| Compound | Case | Functional | Remark | Result |
|---|---|---|---|---|
| β-Ga2O3 (C2/m) with Ta on 4.17% of the Ga sites (1.6×10²¹ cm⁻³) | periodic array of neutral dopants, site beside 6 O, at the undoped r2SCAN lattice, no spin-orbit coupling | LAK on r2SCAN geometries | not checked against measurements | impurity potential seen by electrons 1.21 eV from E_C at a crystal momentum transfer of 0.67 Å⁻¹ (rms matrix element × V_cell) 19 eV Å³ |
| W-substituted In₂O₃ (Ia-3, 3.12% of In atoms replaced, dopant density 9.5×10²⁰ cm⁻³) | charge-neutral periodic doping, site bonded to 6 oxygen atoms, cell fixed to the undoped r2SCAN lattice, dopant site symmetry 2, no spin-orbit interaction | HSE06 on r2SCAN geometries | not checked against measurements; another form is close in energy, and other methods may prefer it | impurity potential seen by electrons 1.21 eV from E_C at a crystal momentum transfer of 0.62 Å⁻¹ (rms matrix element × V_cell) 39 eV Å³ |
| Zr-doped InGaZnO₄ (R3m, 25% of Ga sites substituted, 3.1×10²¹ cm⁻³) | host crystal with unmixed Ga and Zn layers at its undoped r2SCAN lattice constants, regularly spaced neutral dopants, without spin-orbit effects | HSE06 on r2SCAN geometries | not checked against measurements | impurity potential seen by electrons 2.69 eV from E_C at a crystal momentum transfer of 1.12 Å⁻¹ (rms matrix element × V_cell) 70 eV Å³ |
| InGaZnO4 (R3m) with Zr on 11.1% of the In sites (1.4×10²¹ cm⁻³) | crystal with Ga and Zn in separate layers, periodic array of neutral dopants, at the undoped r2SCAN lattice, no spin-orbit coupling | HSE06 on r2SCAN geometries | not checked against measurements | impurity potential seen by electrons 1.51 eV from E_C at a crystal momentum transfer of 0.73 Å⁻¹ (rms matrix element × V_cell) 41 eV Å³ |